DFT results

aqueous [FeF(OH)(H$_{2}$O)$_{4}$]⁺ ion, octahedrally coordinated, sextet spin state by ωB97M-V/SMD//B3LYP-D4 with no outer waters -> intrinsic atomic orbital charge on Fe 1.91 e, intrinsic atomic orbital charge on the F ligand -0.73 e, mean intrinsic atomic orbital charge per water ligand 0.11 e, intrinsic atomic orbital charge on the hydroxide ligand -0.60 e, intrinsic atomic orbital charge on the most positive H 0.442 e, spin population on Fe 4.30
aqueous [Fe(NH$_{3}$)(OH)(H$_{2}$O)$_{3}$]⁺ ion, trigonal bipyramidal, quintet by ωB97M-V/SMD//B3LYP-D4 with no outer waters -> intrinsic atomic orbital charge on Fe 1.39 e, intrinsic atomic orbital charge on the ammonia ligand 0.13 e, mean intrinsic atomic orbital charge per water ligand 0.08 e, intrinsic atomic orbital charge on the hydroxide ligand -0.76 e, intrinsic atomic orbital charge on the most positive H 0.437 e, spin population on Fe 3.75
aqueous [Fe(C3H2O4)2(H2O)2]⁻, octahedral, sextet, ligand bound by 4 carboxyl O; ligand, in any protonation state: malonate by ωB97M-V/SMD//B3LYP-D4 with no outer waters -> intrinsic atomic orbital charge on Fe 1.91 e, mean intrinsic atomic orbital charge per malonate ligand -1.56 e, mean intrinsic atomic orbital charge per water ligand 0.10 e, intrinsic atomic orbital charge on the most positive H 0.438 e, spin population on Fe 4.33